First-principles data

* Al3 Cu1 Ni1 (P3m1, trigonal), Fe atom occupying a Ni lattice site (site 3 of 3), 1 in 9: GGA-PBE unit cell dimension a 4.098 angstrom, lattice constant c 14.84 angstrom, average of the 11 shortest interatomic distances from the doping site 2.547 angstrom, atomic volume change ΔΩ/Ω_0 0.028 %
* Ge1 Si2 (P1̄, triclinic), As atom occupying a Ge lattice site (next to 1 Ge and 3 Si), 1 in 8: r²SCAN unit cell dimension a 3.902 angstrom, b-axis lattice constant 6.748 angstrom, lattice constant c 10.26 angstrom, average of the 4 shortest interatomic distances from the doping site 2.449 angstrom, atomic volume change ΔΩ/Ω_0 -0.232 %
* Au1 Pt2 (C2/c, monoclinic): r²SCAN volume per atom 16.0 Å3/atom
* Mo1 Ni1 Ru1 (C2/m, monoclinic), (001) surface plane, 12.0 Å film: r²SCAN density of states within about 0.2 eV of the Fermi energy 1.032 states/eV per atom
* Bi1 O2 Y2 (I4/mmm, tetragonal), neutral native Y interstitial, 25-atom cell: r2SCAN+D3(BJ)-ATM density of states within about 0.4 eV of the Fermi energy 0.165 states/eV per atom
* half-Heusler TaFeSb (F4̄3m, cubic), (110) surface plane, 18.9 Å film: GGA-PBEsol (remark: doubtful: it includes the strain energy of another functional's geometry) surface energy γ 2.36 J/m^2
* ordered Ta₀.₅Nb₀.₅Al₃ (C2/m, monoclinic): r²SCAN density of states within about 0.4 eV of the Fermi energy 0.136 states/eV per atom
* ordered Hf₀.₅Ti₀.₅O₂ (I4̄m2, tetragonal), (100) surface plane, 7.8 Å film: rSCAN ionisation energy 7.25 eV
* Ba2 Si6 Sr1 (P1̄, triclinic), K atom occupying a Ba lattice site, 1 in 8: GGA-PBE (remark: doubtful: it includes the strain energy of another functional's geometry) energy of substitution 1.34 eV
* ordered SnSi₁.₅Ge₀.₅C₂ (P3m1, trigonal), (112̄0) surface plane, 3.4 Å film: r²SCAN conduction band minimum below the vacuum level 3.81 eV
* ordered CuIn₀.₅Al₀.₅O₂ (Pnnm, orthorhombic): revPBE (remark: doubtful) directional harmonic mean hole mass ⟨1/m_h*⟩⁻¹ 3.108 m0
* Ir3 O8 Ru1 (C2/m, monoclinic), N atom occupying an O lattice site (site 3 of 3), 6.25% N: r²SCAN unit cell dimension a 9.014 angstrom, b-axis lattice constant 6.316 angstrom, lattice constant c 4.500 angstrom, average of the 3 shortest interatomic distances from the doping site 1.935 angstrom, atomic volume change ΔΩ/Ω_0 -0.006 %
* Ag2CuAl2 (Immm), (001) surface, 13.6 Å film: revPBE+D3(BJ) work function Φ 4.13 eV
* ordered In₀.₂₅Al₀.₇₅ (P6₃/mmc, hexagonal), (0001) surface plane, 10.3 Å film: RPBE (remark: doubtful) density of states within about 0.2 eV of the Fermi energy 0.555 states/eV per atom
* vacancy-ordered double perovskite Cs₂WCl₆, (110) surface plane, 7.2 Å film: PET-OMat-S (machine-learned potential) surface energy γ 0.07 J/m^2
* Hf1 N2 W1 (P6̄m2, hexagonal), Pb atom occupying a Hf lattice site, 1 in 9: MACE-MPA-0 (machine-learned potential) energy of substitution 3.78 eV